Simulation summary

1. monoclinic HfO2 (P21/c), La on Hf's site next to La on Hf's site, charge -1, spin 1/2, about C1 symmetry, nucleus: Hf with 7 O at 2.05 to 2.24 Å, 2.15 Å from the atom with the most spin: HSE06 hybrid DFT (remark: this charge is never the stable one; the isotropic part lacks core polarization) smallest-magnitude principal value of the ¹⁷⁷Hf hyperfine tensor -17.5 MHz, principal component of A(¹⁷⁷Hf) with the second-largest magnitude -17.9 MHz, ¹⁷⁷Hf A-tensor eigenvalue of largest magnitude -19.7 MHz